DFT results

PBEsol run on L12 ScRh₃ (remark: without LO-TO splitting) finished: highest phonon wavenumber at q = 0 (without LO–TO splitting) = 247 cm^-1
PET-MAD-S 1.6 (machine-learned potential) run on indium(I) sulfide (In₂S) (R3̄m) (remark: without LO-TO splitting) finished: highest phonon wavenumber at q = 0 (without LO–TO splitting) = 188 cm^-1
PBEsol run on Cu2AlGaS4 (I-4) (remark: without LO-TO splitting) finished: highest phonon wavenumber at q = 0 (without LO–TO splitting) = 431 cm^-1
HSE06 run on infinite-layer CaFeO₂ (P4/mmm) (remark: without LO-TO splitting) finished: highest phonon wavenumber at q = 0 (without LO–TO splitting) = 577 cm^-1